Calculated properties

With HISS+SOC, we obtain for the (11-20) surface of BaGaGeH [P3m1] (6.5 Å film) an ionisation energy of 4.01 eV.